DFT results

4H-silicon carbide, N_C–F_C complex, 4H polytype, charge -1, spin 1/2, on the hexagonal site of C and the quasi-cubic site of C, about C1 symmetry, nucleus: C with 4 Si at 1.87 to 1.93 Å, 4.71 Å from the atom with the most spin; HSE06 hybrid DFT; isotropic ¹³C hyperfine coupling a 37.6 MHz; axial ¹³C hyperfine coupling b (A∥ = a + 2b) 3.68 MHz; net spin on the atom (in its Voronoi cell) 0.048 electrons; net s spin on the atom (in its PAW sphere) 0.006 electrons; net p spin on the atom (in its PAW sphere) 0.018 electrons